At the LDA level, monoclinic MnCd₂I₅Cl [Cm, no. 8] (-3% uniaxial strain along [100]) shows a maximum local spin moment of 4.492 Bohr magnetons, an E_strain of 3.832 meV per atom and a tension-positive uniaxial stress of -1.351 GPa.
According to r2SCAN+rVV10, orthorhombic CuSiO₃ [Pmma, no. 51] (+3% uniaxial strain along [010]) (remark: not the ground state) has a maximum local spin moment of 0.697 Bohr magnetons.